Calculated properties

According to HSE06 on r2SCAN geometries, a Zn atom (bonded to 4 O at 1.93 to 2.00 Å) in low-density amorphous InGaZnO4 (5.53 g/cm³) (defect-free, quenched sample 5) (remark: such values missed their lab check; a learned potential made the glass) has a quadrupole coupling C_Q of ⁶⁷Zn of 21.0 MHz.